{"formula": "ethylenediamine-assisted hydrolysis of the Si–N bond in the silicon nitride cluster model Si(NH2)2F-NHSiH3 in aqueous solution", "case": "microsolvated by 3 extra waters, 1 mol/L etchant, associative route", "xc": "ωB97M-V/SMD//B3LYP-D4", "remark": "this method missed its lab check; the change with temperature is unreliable; probably overstates the barrier, as another protonated group would leave first; ωB97M-V's Si-N barriers are far below those from measured etch rates", "maximum Gibbs energy rise from the reactants or any on- or off-path minimum to a later transition state at 80 °C [kJ/mol]": 58.4, "decadic logarithm of the Eyring–Polanyi rate per bond in s⁻¹ at 80 °C with etchant at 1 mol dm⁻³": 4.2}
{"formula": "aqueous cleavage of the Si-O bond of Si(CH3)3-OSiH3 (a cluster model of a low-k organosilicate) by water (helped by acetic acid)", "case": "3 more waters included explicitly, 1 mol dm⁻³ etchant, proceeds directly with no adduct", "xc": "ωB97M-V/SMD//B3LYP-D4", "remark": "this method missed its lab check; the change with temperature is unreliable", "Gibbs free energy of activation ΔG‡ at 80 °C for the greatest climb from the reactants or any previously reached minimum [kJ/mol]": 110.7, "decadic logarithm of the Eyring–Polanyi rate per bond in s⁻¹ at 80 °C with etchant at 1 mol dm⁻³": -3.5}
{"formula": "Si–N scission of a water-solvated silicon nitride cluster (Si(NHSiH3)(OH)2-NHSiH3) by HF in combination with the H3O⁺ cation", "case": "reactants plus 3 explicit H2O, preformed etchant complex conc. 1 M, associative mechanism", "xc": "ωB97M-V/SMD//B3LYP-D4", "remark": "this method missed its lab check; the change with temperature is unreliable; rough, as its top isn't a saddle; ωB97M-V's Si-N barriers are far below those from measured etch rates", "Gibbs free energy of activation ΔG‡ at 80 °C for the greatest climb from the reactants or any previously reached minimum [kJ/mol]": 38.4, "log10 of the per-bond transition state theory rate in s⁻¹ at 80 °C with 1 M preformed etchant complex": 7.2}
{"formula": "the aqueous cleavage of the Ge-O bond of GeH2(GeH3)-OH (a cluster model of germanium) by F⁻", "case": "3 further explicit waters, etchant at 1 mol/L, associative path", "xc": "ωB97M-V/SMD//B3LYP-D4", "remark": "this method missed its lab check; the change with temperature is unreliable; rough, as its top isn't a saddle", "Gibbs free energy of activation ΔG‡ at 80 °C for the greatest climb from the reactants or any previously reached minimum [kJ/mol]": 88.8, "decadic logarithm of the Eyring–Polanyi rate per bond in s⁻¹ at 80 °C with etchant at 1 mol dm⁻³": -0.3}
{"formula": "rupture of the Si–H bond in Si(OH)2F-H on reaction with F⁻ in aqueous medium", "case": "microsolvated by 3 extra waters, 1 mol/L etchant, associative route", "xc": "ωB97M-V/SMD//B3LYP-D4", "remark": "this method missed its lab check; the change with temperature is unreliable", "Gibbs free energy of activation ΔG‡ at 80 °C for the greatest climb from the reactants or any previously reached minimum [kJ/mol]": 86.0, "decadic logarithm of the Eyring–Polanyi rate per bond in s⁻¹ at 80 °C with etchant at 1 mol dm⁻³": 0.1}
{"formula": "cleavage of the Si–N bond of the silicon nitride cluster model Si(NHSiH3)2(OH)-NHSiH3 by HCl in aqueous solution", "case": "reactants plus 3 explicit H2O, preformed etchant complex conc. 1 M, associative mechanism", "xc": "ωB97M-V/SMD//B3LYP-D4", "remark": "this method missed its lab check; the change with temperature is unreliable; ωB97M-V's Si-N barriers are far below those from measured etch rates", "Gibbs free energy of activation ΔG‡ at 80 °C for the greatest climb from the reactants or any previously reached minimum [kJ/mol]": 51.4, "log10 of the per-bond transition state theory rate in s⁻¹ at 80 °C with 1 M preformed etchant complex": 5.3}
{"formula": "Si-N bond-breaking step in wet etching of hydrogen-rich nitride or polysilazane by water alone (cluster model SiH(NH2)2-NHSiH3)", "case": "3 additional explicit water molecules, pure water, associative mechanism", "xc": "ωB97M-V/SMD//B3LYP-D4", "remark": "this method missed its lab check; the change with temperature is unreliable; ωB97M-V's Si-N barriers are far below those from measured etch rates", "Gibbs free energy of activation ΔG‡ at 80 °C for the greatest climb from the reactants or any previously reached minimum [kJ/mol]": 83.6, "log10(k_Eyring/s⁻¹) per bond at 80 °C in pure water": 0.5, "Gibbs free energy of activation ΔG‡ at 160 °C for the greatest climb from the reactants or any previously reached minimum [kJ/mol]": 96.5, "log10(k_Eyring/s⁻¹) per bond at 160 °C in pure water": 1.3}
{"formula": "Si–N scission of a water-solvated silicon nitride cluster (Si(NH2)3-NHSi(OH)3) by HF in combination with the H3O⁺ cation", "case": "reactants plus 3 explicit H2O, preformed etchant complex conc. 1 M, associative mechanism", "xc": "ωB97M-V/SMD//B3LYP-D4", "remark": "this method missed its lab check; the change with temperature is unreliable; probably overstates the barrier, as another protonated group would leave first; another path, with a much lower barrier, may be taken instead; ωB97M-V's Si-N barriers are far below those from measured etch rates", "Gibbs free energy of activation ΔG‡ at 80 °C for the greatest climb from the reactants or any previously reached minimum [kJ/mol]": 74.3, "log10 of the per-bond transition state theory rate in s⁻¹ at 80 °C with 1 M preformed etchant complex": 1.9}
{"formula": "the aqueous cleavage of the B-O bond of [B(OH)3-OSiH3]⁻ (a cluster model of borosilicate glass) by water (helped by H3PO4)", "case": "3 further explicit waters, etchant at 1 mol/L, dissociative path", "xc": "ωB97M-V/SMD//B3LYP-D4", "remark": "this method missed its lab check; the change with temperature is unreliable", "Gibbs free energy of activation ΔG‡ at 80 °C for the greatest climb from the reactants or any previously reached minimum [kJ/mol]": 42.7, "decadic logarithm of the Eyring–Polanyi rate per bond in s⁻¹ at 80 °C with etchant at 1 mol dm⁻³": 6.6, "Gibbs free energy of activation ΔG‡ at 160 °C for the greatest climb from the reactants or any previously reached minimum [kJ/mol]": 44.4, "decadic logarithm of the Eyring–Polanyi rate per bond in s⁻¹ at 160 °C with etchant at 1 mol dm⁻³": 7.6}
{"formula": "the aqueous cleavage of the Zn-O bond of Zn(OH)(H2O)2-OZn(OH)(H2O)2 (a cluster model of an oxide of In, Ga, Zn or Sn, such as IGZO or ITO) by oxalic acid", "case": "3 further explicit waters, etchant at 1 mol/L, a path on which the metal first binds the new group", "xc": "ωB97M-V/SMD//B3LYP-D4", "remark": "this method missed its lab check; the change with temperature is unreliable; the metal has fewer neighbors than in many solids, so may react far more easily than its film; the metal may hold too few waters; ωB97M-V's barriers on metals are below measured ones; forms with a further bridge, which can be much lower, were left out", "Gibbs free energy of activation ΔG‡ at 80 °C for the greatest climb from the reactants or any previously reached minimum [kJ/mol]": 29.4, "decadic logarithm of the Eyring–Polanyi rate per bond in s⁻¹ at 80 °C with etchant at 1 mol dm⁻³": 8.5}
{"formula": "aqueous oxidation of the Si-H bond of Si(OSiH3)(SiH3)2-H (a cluster model of silicon's native oxide) by HO2⁻", "case": "3 extra explicit H2O, [etchant] = 1 M, multistep oxidation pathway", "xc": "ωB97M-V/SMD//B3LYP-D4", "remark": "this method missed its lab check; the change with temperature is unreliable; probably too high, as this functional overestimates saddles with a long O-O bond", "Gibbs free energy of activation ΔG‡ at 80 °C for the greatest climb from the reactants or any previously reached minimum [kJ/mol]": 65.4, "decadic logarithm of the Eyring–Polanyi rate per bond in s⁻¹ at 80 °C with etchant at 1 mol dm⁻³": 3.2}
{"formula": "SiF3-H oxidation at the Si-H bond (oxidant: H2O2, solvent: water)", "case": "3 extra explicit H2O, [etchant] = 1 M, multistep oxidation pathway", "xc": "ωB97M-V/SMD//B3LYP-D4", "remark": "this method missed its lab check; the change with temperature is unreliable", "Gibbs free energy of activation ΔG‡ at 80 °C for the greatest climb from the reactants or any previously reached minimum [kJ/mol]": 86.8, "decadic logarithm of the Eyring–Polanyi rate per bond in s⁻¹ at 80 °C with etchant at 1 mol dm⁻³": 0.0}
{"formula": "aqueous cleavage of the Si-Si bond of Si(OH)-Si across the dimer of a nine-atom cage cut from Si(100) and capped with H (a cluster model of silicon) by water", "case": "direct mechanism in pure water, no adduct, 3 extra explicit H2O", "xc": "ωB97M-V/SMD//B3LYP-D4", "remark": "this method missed its lab check; the change with temperature is unreliable; a lower path may exist", "Gibbs free energy of activation ΔG‡ at 80 °C for the greatest climb from the reactants or any previously reached minimum [kJ/mol]": 87.4, "log10(k_Eyring/s⁻¹) per bond at 80 °C in pure water": -0.1, "Gibbs free energy of activation ΔG‡ at 160 °C for the greatest climb from the reactants or any previously reached minimum [kJ/mol]": 101.4, "log10(k_Eyring/s⁻¹) per bond at 160 °C in pure water": 0.7}
{"formula": "the aqueous cleavage of the Sn-O bond of Sn(OH)3-OSi(OH)3 (a cluster model of a silicate of Sn) by OH⁻", "case": "3 further explicit waters, etchant at 1 mol/L, hydrolysis", "xc": "ωB97M-V/SMD//B3LYP-D4", "remark": "this method missed its lab check; the change with temperature is unreliable; rough, as its top isn't a saddle; the metal has fewer neighbors than in many solids, so may react far more easily than its film; the metal may hold too few waters; ωB97M-V's barriers on metals are below measured ones; forms with a further bridge, which can be much lower, were left out", "Gibbs free energy of activation ΔG‡ at 80 °C for the greatest climb from the reactants or any previously reached minimum [kJ/mol]": 39.9, "decadic logarithm of the Eyring–Polanyi rate per bond in s⁻¹ at 80 °C with etchant at 1 mol dm⁻³": 7.0}
{"formula": "aqueous cleavage of the Si-O bond of Si(OH)3-OH by HF with HCl", "case": "reactants plus 3 explicit H2O, preformed etchant complex conc. 1 M, associative mechanism", "xc": "ωB97M-V/SMD//B3LYP-D4", "remark": "this method missed its lab check; the change with temperature is unreliable", "Gibbs free energy of activation ΔG‡ at 80 °C for the greatest climb from the reactants or any previously reached minimum [kJ/mol]": 66.5, "log10 of the per-bond transition state theory rate in s⁻¹ at 80 °C with 1 M preformed etchant complex": 3.0}
{"formula": "aqueous-phase scission of the gallium–phosphorus bond in GaCl2(H2O)-PH2 (a molecular model for GaP) by H3PO4", "case": "explicit solvation by 3 further H2O, 1 mol dm⁻³ etchant, mechanism in which the metal first coordinates the new ligand", "xc": "ωB97M-V/SMD//B3LYP-D4", "remark": "this method missed its lab check; the change with temperature is unreliable; the metal has fewer neighbors than in many solids, so may react far more easily than its film; the metal may hold too few waters; ωB97M-V's barriers on metals are below measured ones", "Gibbs free energy of activation ΔG‡ at 80 °C for the greatest climb from the reactants or any previously reached minimum [kJ/mol]": 50.5, "decadic logarithm of the Eyring–Polanyi rate per bond in s⁻¹ at 80 °C with etchant at 1 mol dm⁻³": 5.4, "Gibbs free energy of activation ΔG‡ at 160 °C for the greatest climb from the reactants or any previously reached minimum [kJ/mol]": 67.5, "decadic logarithm of the Eyring–Polanyi rate per bond in s⁻¹ at 160 °C with etchant at 1 mol dm⁻³": 4.8}
{"formula": "the aqueous cleavage of the Si-N bond of SiF2-NH in the ring SiF2NH(SiH2NH)2 (a cluster model of silicon nitride) by HF with H3O⁺", "case": "3 further explicit waters, etchant at 1 mol/L, its parts already together, associative path", "xc": "ωB97M-V/SMD//B3LYP-D4", "remark": "this method missed its lab check; the change with temperature is unreliable; rough, as its top isn't a saddle; ωB97M-V's Si-N barriers are far below those from measured etch rates", "Gibbs free energy of activation ΔG‡ at 80 °C for the greatest climb from the reactants or any previously reached minimum [kJ/mol]": 39.4, "log10 of the per-bond transition state theory rate in s⁻¹ at 80 °C with 1 M preformed etchant complex": 7.0}
{"formula": "reaction GeH(GeH3)(OH)-GeH3 + H2O (Ge-Ge cleavage, aqueous, Ge cluster model)", "case": "direct mechanism in pure water, no adduct, 3 extra explicit H2O", "xc": "ωB97M-V/SMD//B3LYP-D4", "remark": "this method missed its lab check; the change with temperature is unreliable; ωB97M-V's barriers for Ge and SiGe are far above those from measured etch rates", "Gibbs free energy of activation ΔG‡ at 80 °C for the greatest climb from the reactants or any previously reached minimum [kJ/mol]": 150.1, "log10(k_Eyring/s⁻¹) per bond at 80 °C in pure water": -9.3, "Gibbs free energy of activation ΔG‡ at 160 °C for the greatest climb from the reactants or any previously reached minimum [kJ/mol]": 162.6, "log10(k_Eyring/s⁻¹) per bond at 160 °C in pure water": -6.6}
{"formula": "aqueous-phase scission of the aluminum–antimony bond in Al(OH)2(H2O)-SbH2 (a molecular model for AlSb) by HCl", "case": "3 more waters included explicitly, 1 mol dm⁻³ etchant with its components already associated, metal first takes up the new ligand", "xc": "ωB97M-V/SMD//B3LYP-D4", "remark": "this method missed its lab check; the change with temperature is unreliable; the metal has fewer neighbors than in many solids, so may react far more easily than its film; the metal may hold too few waters; ωB97M-V's barriers on metals are below measured ones", "Gibbs free energy of activation ΔG‡ at 80 °C for the greatest climb from the reactants or any previously reached minimum [kJ/mol]": 33.6, "log10 of the per-bond transition state theory rate in s⁻¹ at 80 °C with 1 M preformed etchant complex": 7.9}
{"formula": "aqueous cleavage of the Al-F bond of [AlF(H2O)4-F]⁺ by F⁻", "case": "explicit solvation by 3 further H2O, 1 mol dm⁻³ etchant, mechanism in which the metal first coordinates the new ligand", "xc": "ωB97M-V/SMD//B3LYP-D4", "remark": "this method missed its lab check; the change with temperature is unreliable; ωB97M-V's barriers on metals are below measured ones", "Gibbs free energy of activation ΔG‡ at 80 °C for the greatest climb from the reactants or any previously reached minimum [kJ/mol]": 66.8, "decadic logarithm of the Eyring–Polanyi rate per bond in s⁻¹ at 80 °C with etchant at 1 mol dm⁻³": 3.0}
{"formula": "aqueous cleavage of the Al-O bond of Al(OH)2(H2O)-OSi(OH)3 (a cluster model of a silicate of Al) by oxalic acid", "case": "explicit solvation by 3 further H2O, 1 mol dm⁻³ etchant, mechanism in which the metal first coordinates the new ligand", "xc": "ωB97M-V/SMD//B3LYP-D4", "remark": "this method missed its lab check; the change with temperature is unreliable; the metal has fewer neighbors than in many solids, so may react far more easily than its film; the metal may hold too few waters; ωB97M-V's barriers on metals are below measured ones; forms with a further bridge, which can be much lower, were left out", "Gibbs free energy of activation ΔG‡ at 80 °C for the greatest climb from the reactants or any previously reached minimum [kJ/mol]": 57.2, "decadic logarithm of the Eyring–Polanyi rate per bond in s⁻¹ at 80 °C with etchant at 1 mol dm⁻³": 4.4}
{"formula": "Si-N bond-breaking step in wet etching of hydrogen-rich nitride or polysilazane by water alone (cluster model SiH3-NHSiH3)", "case": "3 additional explicit water molecules, pure water, associative mechanism", "xc": "ωB97M-V/SMD//B3LYP-D4", "remark": "this method missed its lab check; the change with temperature is unreliable; ωB97M-V's Si-N barriers are far below those from measured etch rates", "Gibbs free energy of activation ΔG‡ at 80 °C for the greatest climb from the reactants or any previously reached minimum [kJ/mol]": 107.8, "log10(k_Eyring/s⁻¹) per bond at 80 °C in pure water": -3.1, "Gibbs free energy of activation ΔG‡ at 160 °C for the greatest climb from the reactants or any previously reached minimum [kJ/mol]": 120.4, "log10(k_Eyring/s⁻¹) per bond at 160 °C in pure water": -1.6}
{"formula": "aqueous cleavage of the Ge-H bond of GeH(GeH3)2-H (a cluster model of germanium) by OH⁻ with N(CH3)4⁺", "case": "reactants plus 3 explicit H2O, preformed etchant complex conc. 1 M, direct non-adduct route", "xc": "ωB97M-V/SMD//B3LYP-D4", "remark": "this method missed its lab check; the change with temperature is unreliable; rough, as its top isn't a saddle; ωB97M-V's barriers for Ge and SiGe are far above those from measured etch rates", "Gibbs free energy of activation ΔG‡ at 80 °C for the greatest climb from the reactants or any previously reached minimum [kJ/mol]": 119.4, "log10 of the per-bond transition state theory rate in s⁻¹ at 80 °C with 1 M preformed etchant complex": -4.8}
{"formula": "aqueous cleavage of the Ge-H bond of GeH(GeH3)2-H (a cluster model of germanium) by water (helped by HF)", "case": "3 more waters included explicitly, 1 mol dm⁻³ etchant, proceeds directly with no adduct", "xc": "ωB97M-V/SMD//B3LYP-D4", "remark": "this method missed its lab check; the change with temperature is unreliable; ωB97M-V's barriers for Ge and SiGe are far above those from measured etch rates", "Gibbs free energy of activation ΔG‡ at 80 °C for the greatest climb from the reactants or any previously reached minimum [kJ/mol]": 162.7, "decadic logarithm of the Eyring–Polanyi rate per bond in s⁻¹ at 80 °C with etchant at 1 mol dm⁻³": -11.2}
{"formula": "aqueous-phase scission of the indium–arsenic bond in In(OH)2(H2O)-AsH2 (a molecular model for InAs) by HF", "case": "explicit solvation by 3 further H2O, 1 mol dm⁻³ etchant, mechanism in which the metal first coordinates the new ligand", "xc": "ωB97M-V/SMD//B3LYP-D4", "remark": "this method missed its lab check; the change with temperature is unreliable; the metal has fewer neighbors than in many solids, so may react far more easily than its film; the metal may hold too few waters; ωB97M-V's barriers on metals are below measured ones", "maximum Gibbs energy rise from the reactants or any on- or off-path minimum to a later transition state at 80 °C [kJ/mol]": 97.0, "decadic logarithm of the Eyring–Polanyi rate per bond in s⁻¹ at 80 °C with etchant at 1 mol dm⁻³": -1.5}
{"formula": "aqueous cleavage of the Si-N bond of Si(OSi(OH)3)(OH)2-NHSiH3 (a cluster model of nitride with silica on it) by HF2⁻", "case": "microsolvated by 3 extra waters, 1 mol/L etchant, associative route", "xc": "ωB97M-V/SMD//B3LYP-D4", "remark": "this method missed its lab check; the change with temperature is unreliable; ωB97M-V's Si-N barriers are far below those from measured etch rates", "Gibbs free energy of activation ΔG‡ at 80 °C for the greatest climb from the reactants or any previously reached minimum [kJ/mol]": 52.5, "decadic logarithm of the Eyring–Polanyi rate per bond in s⁻¹ at 80 °C with etchant at 1 mol dm⁻³": 5.1}
{"formula": "In-P bond oxidation in an aqueous medium with Br2 as the oxidizing agent (InP represented by an InCl2(H2O)-PH2 cluster)", "case": "3 extra explicit H2O, [etchant] = 1 M, multistep oxidation pathway", "xc": "ωB97M-V/SMD//B3LYP-D4", "remark": "this method missed its lab check; the change with temperature is unreliable; rough, as its top isn't a saddle; the metal has fewer neighbors than in many solids, so may react far more easily than its film; the metal may hold too few waters; ωB97M-V's barriers on metals are below measured ones", "Gibbs free energy of activation ΔG‡ at 80 °C for the greatest climb from the reactants or any previously reached minimum [kJ/mol]": 35.4, "decadic logarithm of the Eyring–Polanyi rate per bond in s⁻¹ at 80 °C with etchant at 1 mol dm⁻³": 7.6}
{"formula": "cleavage of the Ge–Si bond by aqueous HF2⁻ in the GeH2(SiH3)-SiH3 cluster model of SiGe", "case": "3 more waters included explicitly, 1 mol dm⁻³ etchant, proceeds directly with no adduct", "xc": "ωB97M-V/SMD//B3LYP-D4", "remark": "this method missed its lab check; the change with temperature is unreliable; ωB97M-V's barriers for Ge and SiGe are far above those from measured etch rates", "Gibbs free energy of activation ΔG‡ at 80 °C for the greatest climb from the reactants or any previously reached minimum [kJ/mol]": 168.2, "decadic logarithm of the Eyring–Polanyi rate per bond in s⁻¹ at 80 °C with etchant at 1 mol dm⁻³": -12.0}
{"formula": "aqueous-phase scission of the aluminum–oxygen bond in Al(OH)2(H2O)-OAl(OH)2(H2O) (a molecular model for Al2O3) by NH3", "case": "explicit solvation by 3 further H2O, 1 mol dm⁻³ etchant, mechanism in which the metal first coordinates the new ligand", "xc": "ωB97M-V/SMD//B3LYP-D4", "remark": "this method missed its lab check; the change with temperature is unreliable; the metal has fewer neighbors than in many solids, so may react far more easily than its film; the metal may hold too few waters; ωB97M-V's barriers on metals are below measured ones; forms with a further bridge, which can be much lower, were left out", "Gibbs free energy of activation ΔG‡ at 80 °C for the greatest climb from the reactants or any previously reached minimum [kJ/mol]": 50.9, "decadic logarithm of the Eyring–Polanyi rate per bond in s⁻¹ at 80 °C with etchant at 1 mol dm⁻³": 5.3}
{"formula": "reaction of aqueous HF with Si(GeH3)(SiH3)2-H (a cluster model of SiGe) that breaks the Si-H bond", "case": "microsolvated by 3 extra waters, 1 mol/L etchant, associative route", "xc": "ωB97M-V/SMD//B3LYP-D4", "remark": "this method missed its lab check; the change with temperature is unreliable", "Gibbs free energy of activation ΔG‡ at 80 °C for the greatest climb from the reactants or any previously reached minimum [kJ/mol]": 99.0, "decadic logarithm of the Eyring–Polanyi rate per bond in s⁻¹ at 80 °C with etchant at 1 mol dm⁻³": -1.8}
{"formula": "Si–O bond cleavage in Si(OH)3-OSn(OH)3 (tin silicate cluster model) by OH⁻ in aqueous solution", "case": "microsolvated by 3 extra waters, 1 mol/L etchant, associative route", "xc": "ωB97M-V/SMD//B3LYP-D4", "remark": "this method missed its lab check; the change with temperature is unreliable; the metal has fewer neighbors than in many solids, so may react far more easily than its film; the metal may hold too few waters; forms with a further bridge, which can be much lower, were left out", "Gibbs free energy of activation ΔG‡ at 80 °C for the greatest climb from the reactants or any previously reached minimum [kJ/mol]": 99.3, "decadic logarithm of the Eyring–Polanyi rate per bond in s⁻¹ at 80 °C with etchant at 1 mol dm⁻³": -1.8}
{"formula": "wet-etch step in which aqueous OH⁻ breaks the SiH-Si dimer backbond of the H-capped Si9 cage cut from Si(100)", "case": "microsolvated by 3 extra waters, 1 mol/L etchant, associative route", "xc": "ωB97M-V/SMD//B3LYP-D4", "remark": "this method missed its lab check; the change with temperature is unreliable", "Gibbs free energy of activation ΔG‡ at 80 °C for the greatest climb from the reactants or any previously reached minimum [kJ/mol]": 60.4, "decadic logarithm of the Eyring–Polanyi rate per bond in s⁻¹ at 80 °C with etchant at 1 mol dm⁻³": 3.9}